Q: What does HSE06 give for substitutional Zr on the Au site in alpha-TiAu (1 in every 16 substituted)?
A: The substitution energy E_sub is 1.64 eV.

Task: estimate the HSE12 result for CmCl3 (10-10) (P63/m) (film thickness 19.1 Å).
Answer: ionisation energy 8.81 eV

Q: What does r2SCAN give for an isolated sheet of Li2TeI6?
A: The ionisation energy is 6.61 eV.

Task: estimate the r2SCAN result for Cs2OsO4 (I-42m).
Answer: elastic tensor component C44 1.78 GPa, νH 0.410, polycrystalline longitudinal sound velocity 2.079 km/s, S-wave velocity of the polycrystalline material 0.811 km/s and Debye temperature derived from elastic moduli 89.43 K

Task: estimate the r2SCAN result for HfNiSi2 (P4/nmm).
Answer: volume 14.8 Å^3/atom

Task: estimate the vdW-DF-cx result for substitutional Cs on the Ba site in Ba2CaS3 (P-3m1) (1 in every 8 substituted) (remark: doubtful: it includes the strain energy of another functional's geometry).
Answer: substitution energy E_sub 3.68 eV

Task: estimate the r2SCAN+rVV10 result for Ag substituting for Pd in KNaPdSe2 (Cmc21) (1 in 6).
Answer: total magnetic moment per cell 1 Bohr magnetons and highest spin moment of any atom 0.185 Bohr magnetons

Q: What does PET-OMAD-S (machine-learned potential) give for Ca4GeTe5 (I4)?
A: The arithmetic mean of the Voigt and Reuss shear moduli is 25.08 GPa, the Hill-averaged Young's modulus is 61.49 GPa, the elastic tensor component C11 is 87.94 GPa, the elastic tensor component C12 is 17.98 GPa, the elastic tensor component C13 is 9.00 GPa and the elastic tensor component C33 is 88.71 GPa.

Q: What does HSE06+D3 give for a sheet of Cu2SnBr6 (R-3) (2 layers)?
A: The average distance from each atom to its closest neighbor is 2.410 angstrom, the height difference Δz between the highest and lowest atoms is 9.634 angstrom and the mean interlayer distance is 6.515 angstrom.

Q: What does r2SCAN give for Ba3Pd2Cu2 (010) (C2/m) (film thickness 8.7 Å)?
A: The surface formation energy is 0.69 J/m^2.

Task: estimate the r2SCAN result for Rb2TaF2Br4 (110) (C2/m) (film thickness 17.8 Å).
Answer: computed band gap 0.00 eV

Q: What does optB88-vdW give for Ba4Zn (I4/m)?
A: The density of states within about 0.4 eV of the Fermi energy is 1.099 states/eV per atom.

Q: What does MS0 give for Mg2LaAs2 (11-20) (P-3m1) (film thickness 10.9 Å)?
A: The density of states within about 0.2 eV of the Fermi energy is 0.374 states/eV per atom.

Q: What does MS-PBEl give for SrBeSbH (P3m1) (remark: doubtful: it includes the strain energy of another functional's geometry)?
A: The enthalpy of formation is -0.62 eV atom⁻¹.

Task: estimate the HSE06 result for Ba2PtCuZn6 (10-10) (R-3m) (film thickness 7.6 Å).
Answer: E_vac − EF 2.86 eV

Task: estimate the SG4 result for AuSn5P4 (100) (I4/mmm) (film thickness 7.8 Å).
Answer: E_vac − EF 4.48 eV

Q: What does TASK give for Ca2SnSe4 (010) (Pbam) (film thickness 11.7 Å)?
A: The computed minimum direct band gap is 1.544 eV.

Task: estimate the WC result for ZrNi2Si2 (P4/nmm) (remark: doubtful: it includes the strain energy of another functional's geometry).
Answer: enthalpy of formation -0.86 eV atom⁻¹

Task: estimate the LDA result for an isolated sheet of RhTeBr (C2/m) (number of layers: 1).
Answer: computed minimum direct band gap 0.957 eV

Q: What does HSE03 give for HfTaC2 (101) (P4/nmm) (film thickness 9.0 Å)?
A: The computed band gap is 0.00 eV.

Q: What does HSE06 give for Y2ZnAl (110) (Fm-3m) (film thickness 5.0 Å)?
A: The E_vac − EF is 3.45 eV.

Task: estimate the r2SCAN+D3(BJ)-ATM result for a neutral In monovacancy in Sr5InGe2 (Fmmm) (32-atom host supercell).
Answer: density of states within about 0.4 eV of the Fermi energy 0.636 states/eV per atom

Q: What does PBEsol+DMFT give for YRu2BP (Cmcm)?
A: The largest paramagnetic-state d-shell local moment at long times is 0.068 Bohr magnetons, the largest instantaneous d-shell moment m_inst is 1.490 Bohr magnetons and the quasiparticle mass enhancement 1/Z is 1.108.

Q: What does r2SCAN give for YCu4Al2 (101) (I4/mmm) (film thickness 7.9 Å)?
A: The E_vac − EF is 4.80 eV.

Task: estimate the r2SCAN+D3(BJ) result for Ba2HfO4 (I4/mmm).
Answer: enthalpy of formation -3.47 eV atom⁻¹

Q: What does r2SCAN give for Ga2BiSbO8 (Cmmm)?
A: The a-axis length is 6.462 angstrom, the b lattice parameter is 6.635 angstrom and the c lattice constant is 6.288 angstrom.

Task: estimate the r2SCAN result for a neutral W vacancy in WPdNi6 (P4/mmm) (32-atom cell).
Answer: average outward displacement of the defect's nearest neighbors -0.043 angstrom and maximum displacement of a host atom from its unrelaxed position 0.054 angstrom

Task: estimate the vdW-DF-cx result for Cu substituting for Sn (site 2 of 2) in Sn3Sb2Se6 (P-31m) (1 in 9) (remark: doubtful).
Answer: density of states within about 0.4 eV of the Fermi energy 0.215 states/eV per atom

Task: estimate the PBEsol result for ordered Ge0.4Si0.6 (C2/c).
Answer: volume 21.2 Å^3/atom

Q: What does PBEsol+DMFT give for a neutral O vacancy (next to 2 Ni and 1 Ta) in NiTaO4 (I41md) (36-atom cell)?
A: The largest paramagnetic-state d-shell local moment at long times is 1.573 Bohr magnetons and the largest instantaneous d-shell moment m_inst is 1.739 Bohr magnetons.

Task: estimate the r2SCAN+D3(BJ) result for HfZrTiTe6 (Cm).
Answer: mean interlayer distance 6.661 angstrom

Task: estimate the HSEsol result for Y substituting for Sm in SmSeO3Cl (Pnma) (1 in 4) (remark: doubtful).
Answer: computed largest eigenvalue gap in the neighborhood of the Fermi level 3.736 eV